Simulation summary

crystal & functional & nearest-neighbor Cu distance at the lowest-energy site [Å] & adatom height at the lowest-energy site, relative to the outermost atom of the clean surface [Å] & Bader charge at the lowest-energy site [e] & absolute value of the Hirshfeld-projected spin moment on the adatom, most stable site [μB] \\
\hline
one adsorbed Zn atom on an Cu(110) substrate & r²SCAN+rVV10 & 2.39 & 1.17 & 0.15 & 0.00 \\